crystal & case & theory & remark & final-state (FS) bond length of the new Si–N bond [Å] \\
\hline
Si0.5Ge0.5(100)-(2×1), with one H on each dimer atom & reaction Si-H* + SiMe3(NMe2) → Si-NMe2* + SiHMe3 (SiMe3(NMe2) = (dimethylamino)trimethylsilane), 1.22 nm² cell & r²SCAN+rVV10 & one random arrangement of the alloy & 1.73 \\
amorphous Si3N4 with 4.3×10¹⁴ cm⁻² NH2 and 4.3×10¹⁴ cm⁻² NH & reaction N-H* + Si(nPr)Cl3 → N-Si(nPr)Cl2* + HCl (Si(nPr)Cl3 = trichloro(propyl)silane), 1.16 nm² supercell & r²SCAN+rVV10 & its edge-sharing tetrahedra may be unusually reactive; one patch of a glass that a learned potential made; the slab has a lower form & 1.69 \\